Crystal & Space group & Functional & Remark & Result \\
\hline
LaCoC2 & Amm2, no. 38 & r2SCAN & - & bulk elastic modulus 155 GPa \\
RhAuGe2 & R-3m, no. 166 & r2SCAN & - & ρλ along the worst axis 21.2 ×10⁻¹⁶ Ω m² \\
Sc3InN2 & P63/mmc, no. 194 & r2SCAN & metallic, and in good metals electrons carry most of the heat & κel at 300 K from the Wiedemann–Franz relation 41 W/(m·K); B/G 1.40; longitudinal acoustic velocity 7.07 km s⁻¹; S-wave velocity VS 4.28 km s⁻¹; Debye-averaged speed of sound 4.73 km s⁻¹; θD 569 K; amorphous limit of the lattice thermal conductivity 1.4 W/(m·K) \\
SrSn2O3 & Pcca, no. 54 & r²SCAN+rVV10 & - & in-plane me* 0.74 mₑ; electron DOS mass mde 1.7 mₑ; 300 K effective density of conduction-band states NC 5.7e+19 cm⁻³; energy separation to the next conduction band 0.00 eV; effective hole mass 2.9 mₑ; in-plane hole effective mass 3.7 mₑ \\